Computed values

Cs<sub>3</sub>MnCl<sub>5</sub> (I4/mcm) / HSE06 / elastic constant C44: 8.52 GPa / largest spin moment on one atom: 4.468 μB / Poisson's ratio (Hill average): 0.268 / longitudinal speed of sound in a polycrystal: 2.474 km/s / transverse speed of sound in a polycrystal: 1.394 km/s / elastic Debye temperature: 138.8 K
MgCd<sub>2</sub>F<sub>6</sub> (P-31m) / CHGNet 0.3.0 (machine-learned potential) / elastic constant C44: 27.25 GPa / Poisson's ratio (Hill average): 0.377 / longitudinal speed of sound in a polycrystal: 4.735 km/s / transverse speed of sound in a polycrystal: 2.105 km/s / elastic Debye temperature: 294.5 K
Pb4MgSeTe4 (I4/mmm) / SevenNet-l3i5 (machine-learned potential) / elastic constant C44: 9.32 GPa / Poisson's ratio (Hill average): 0.270 / longitudinal speed of sound in a polycrystal: 2.869 km/s / transverse speed of sound in a polycrystal: 1.611 km/s / elastic Debye temperature: 166.1 K
LaBiO<sub>2</sub> (R-3m) / MACE-MPA-0 (machine-learned potential) / elastic constant C44: 6.93 GPa / Poisson's ratio (Hill average): 0.396